DFT results

We ran r²SCAN on Mo2Rh3Zn (P4/mmm, tetragonal) and found that its elastic stiffness constant C11 is 466 GPa, its elastic stiffness constant C12 is 113 GPa, its elastic stiffness constant C13 is 187 GPa, its elastic stiffness constant C33 is 345 GPa, its elastic stiffness constant C44 is 154 GPa and its elastic stiffness constant C66 is 83.9 GPa.

We ran r2SCAN+rVV10 on C5H11N2O5P (P-1, triclinic) and found that its elastic stiffness constant C45 is -0.3 GPa, its elastic stiffness constant C46 is 0.0 GPa and its elastic stiffness constant C56 is -0.4 GPa.